Task: estimate the vdW-DF3-opt1 result for MoWO3 (molybdenum tungsten oxide) (R3c).
Answer: alloy formation enthalpy from the R-3c parent compounds Mo2O3 and W2O3 -10.19 meV per atom